Calculated properties

the transition state of the gas-phase ligand exchange SiH3I + BH3 → SiH4 + BH2I, singlet path by ωB97X-D3(BJ) → distance between the Si and I atoms of the bond being broken 2.66 Å, Si–I Mayer BO (bond being broken) 0.68, distance between the B and H atoms of the bond being broken 1.24 Å, B–H Mayer BO (bond being broken) 0.64, interatomic distance R(Si-H) of the incipient bond 1.85 Å, Si–H Mayer bond order (forming bond) 0.30